First-principles data

| formula | space group | case | theory | remark | result |
|---|---|---|---|---|---|
| trigonal MnFe2Ni | P3m1, #156 | (11-20) surface plane, 6.1-Å-thick slab | r2SCAN meta-GGA | - | near-Fermi-level density of states (DOS, window half-width ≈ 0.2 eV) 0.708 states/eV per atom; DOS spin polarization near EF -58.62 %; maximum local spin moment 4.202 μ_B |
| monoclinic CoSi (cobalt monosilicide) | P2_1/c, #14 | (100) surface plane, 7.6-Å-thick slab | DFT-LDA | - | near-Fermi-level density of states (DOS, window half-width ≈ 0.2 eV) 0.481 states/eV per atom |
| monoclinic HfTaSe2Te2 | Cm, #8 | freestanding sheet, 1 ML | HSE06+D3(BJ) | - | near-Fermi-level density of states (DOS, window half-width ≈ 0.2 eV) 0.362 states/eV per atom |
| tetragonal Ca3Mg2Ag | P4/mmm, #123 | (110) surface plane, 10.5-Å-thick slab | HSE06 hybrid DFT | - | near-Fermi-level density of states (DOS, window half-width ≈ 0.2 eV) 0.687 states/eV per atom |
| hexagonal Mg2RuGa | P6_3/mmc, #194 | (10-10) surface plane, 7.5-Å-thick slab | r2SCAN meta-GGA | - | near-Fermi-level density of states (DOS, window half-width ≈ 0.2 eV) 0.434 states/eV per atom |
| tetragonal YAu4Sn | P4/mmm, #123 | (110) surface plane, 10.3-Å-thick slab | DFT-LDA | - | near-Fermi-level density of states (DOS, window half-width ≈ 0.2 eV) 0.360 states/eV per atom |
| Zr3Fe2Cu | P4/mmm | - | SCAN+rVV10 | - | near-Fermi-level density of states (DOS, window half-width ≈ 0.2 eV) 0.526 states/eV per atom |
| Zr5Ru4Ni | P4/mmm | (101) surface, 9.5 Å film | r2SCAN+rVV10 | doubtful | near-Fermi-level density of states (DOS, window half-width ≈ 0.2 eV) 0.716 states/eV per atom |
| CaMgYZn | P4mm | - | HSE12s | - | near-Fermi-level density of states (DOS, window half-width ≈ 0.2 eV) 0.669 states/eV per atom; average Fermi velocity 3.755 10⁵ m/s |
| rhombohedral ordered NiTe0.5Se1.5 | R-3m, #166 | freestanding sheet, 1 ML | optPBE-vdW | doubtful | near-Fermi-level density of states (DOS, window half-width ≈ 0.2 eV) 0.570 states/eV per atom |
| CoCuAl2 | Fm-3m | - | HSE06 hybrid DFT | - | near-Fermi-level density of states (DOS, window half-width ≈ 0.2 eV) 0.383 states/eV per atom; average Fermi velocity 7.493 10⁵ m/s |
| tetragonal Rh2Pd | I4/mmm, #139 | (100) surface plane, 4.0-Å-thick slab | BLYP | - | near-Fermi-level density of states (DOS, window half-width ≈ 0.2 eV) 2.022 states/eV per atom |
| orthorhombic NbW3Mo8 | Cmmm, #65 | (010) surface plane, 14.1-Å-thick slab | BEEF-vdW | - | near-Fermi-level density of states (DOS, window half-width ≈ 0.2 eV) 0.736 states/eV per atom |
| trigonal Fe5Ge | P-3m1, #164 | (11-20) surface plane, 6.0-Å-thick slab | HSE06 hybrid DFT | - | near-Fermi-level density of states (DOS, window half-width ≈ 0.2 eV) 0.286 states/eV per atom; DOS spin polarization near EF -13.16 %; maximum local spin moment 3.068 μ_B |
| ZrTi3C2S2 | P3m1 | (11-20) surface, 8.1 Å film | MS-B86bl | - | near-Fermi-level density of states (DOS, window half-width ≈ 0.2 eV) 0.445 states/eV per atom |
| trigonal WTi2SiC4 | P3m1, #156 | - | r2SCAN+rVV10+SOC | - | near-Fermi-level density of states (DOS, window half-width ≈ 0.2 eV) 0.279 states/eV per atom |